First-principles data

Task: estimate the transition-state theory on HSE06-D3(BJ)//r²SCAN+rVV10 result for (1-ethyl-1,4-cyclohexadiene)(ethylbenzene)ruthenium adsorbed on amorphous SiO₂ surface with an OH density of 4.1 nm⁻² (1.45 nm² of surface per supercell) (remark: not checked against measurements; one patch of a glass that a learned potential made; the reference surface relaxed to a lower form; the slab has a lower form).
Answer: activation energy for molecular desorption from the Arrhenius equation at 250 °C 1.20 eV, log10 k_des (k_des in s⁻¹) for desorption of the intact molecule at 150 °C 4.4, log10 k_des (k_des in s⁻¹) for desorption of the intact molecule at 250 °C 7.1, log10 k_des (k_des in s⁻¹) for desorption of the intact molecule at 350 °C 9.0 and log10 k_des (k_des in s⁻¹) for desorption of the intact molecule at 450 °C 10.3

Task: estimate the DFT-LDA result for monoclinic ZrO₂, space group P21/c (εxx = εyy = -2% referred to the polar phase's (001) plane, this phase's own lowest-energy orientation) (remark: not checked against measurements).
Answer: ΔE relative to the polar Pca2_1 film -28.9 meV per formula unit

Task: estimate the r²SCAN result for Ta on a lattice site in diamond cubic elemental silicon (M_tot = 1 μ_B at q = 0, M_tot = 2 μ_B at q = -1).
Answer: mass-weighted lattice relaxation ΔQ between the 0 and -1 charge states 0.61 amu^½ Å and largest atomic displacement between the 0 and -1 charge states 0.02 Å

Task: estimate the DD-PBE0 on HSE06 geometries result for C substituting for O complexed with N substituting for O in baddeleyite-type hafnium(IV) oxide (charge 0, spin 1/2, on the O site with 4 Hf at a mean 2.20 Å and the O site with 3 Hf at a mean 2.08 Å, about C1 symmetry, nucleus: Hf with 5 O at 2.02 to 2.40 Å, 1 N at 2.09 Å and 1 C at 2.17 Å, 2.17 Å from the atom with the most spin) (remark: this charge is never the stable one).
Answer: net unpaired spin inside the atomic Voronoi polyhedron 0.006 electrons

Task: estimate the RPBE result for a single Mo adatom on fcc Co(111).
Answer: nearest Co neighbor distance at the minimum-energy binding site 2.22 Å, adatom height at the lowest-energy site, relative to the outermost atom of the clean surface 1.62 Å, atoms-in-molecules (AIM) charge at the lowest-energy site 0.38 e, magnitude of the adatom's Hirshfeld magnetic moment (spin only) at the lowest-energy site 0.96 μ_B and hcp versus fcc hollow energy difference, hcp minus fcc -0.317 eV

Task: estimate the BEEF-vdW on rescaled rev-vdW-DF2 geometries result for the CoSi(100) slab with one Sn atom substituted at the Co site 0.9 Å below its Co/Si-terminated surface (tin relaxes away from the ideal site) (remark: the same calculation in rev-vdW-DF2 missed its lab check on pure metals).
Answer: energy of segregation from the corresponding site 4.3 Å deep to this site (negative if favorable) -4.27 eV

Q: What does r²SCAN-D4//ωB97X-D3(BJ) give for the gas-phase dissociative ionization e⁻ + SnH3Ph → SnH2Ph⁺ + H + 2 e⁻ (remark: not checked against measurements)?
A: The Eth (thermochemical, 0 K) is 9.86 eV.

Q: What does r²SCAN give for a Si dangling bond backed by two Si and one O near the SiO₂/Si₀.₇₅Ge₀.₂₅(001) interface, with the Si₀.₇₅Ge₀.₂₅ strained to Si (0.7 Å into the Si0.75Ge0.25 from interface 2, total charge +1, reaction: among the atoms of Si-H + H on an anion, a step that breaks O-H and forms H-H) (remark: one path at one site in one model; a more direct path may be much lower; the H2 is bound to the site; only H's modes are counted; the same calculation in HSE06 missed its lab check)?
A: The zero-point energy contribution to the forward reaction barrier for hydrogen (¹H) is -0.100 eV, the zero-point energy contribution to the forward reaction barrier for deuterium is -0.071 eV, the zero-point correction to the reverse barrier with hydrogen is -0.016 eV, the zero-point energy correction to the reverse barrier for deuterium is -0.011 eV, the reaction ZPE change, products minus reactants, with ¹H is -0.084 eV and the ZPE correction to the reaction energy (D) is -0.060 eV.